HgAsP (P$\bar{1}$)
functional: r2SCAN+rVV10
volume per atom: 23 Å³/atom

RhPdP (P4/nmm)
functional: r²SCAN
resistivity × MFP, worst axis: 37.8 ×10⁻¹⁶ Ω m²

LaYGaSi (Amm2)
functional: r²SCAN
lanthanum 5d density of states at the Fermi energy per eV per lanthanum atom: 0.71
lanthanum 4f density of states at the Fermi energy per eV per lanthanum atom: 0.055
yttrium 4d density of states at the Fermi energy per eV per yttrium atom: 0.78
gallium 4s density of states at the Fermi energy per eV per gallium atom: 0.017
gallium 4p density of states at the Fermi energy per eV per gallium atom: 0.26
silicon 3p density of states at the Fermi energy per eV per silicon atom: 0.11

Sc5Zr4 (I4/mmm)
functional: r²SCAN
d ln M/d ln V: 8.50
bulk modulus under hydrostatic loading: 63.6 GPa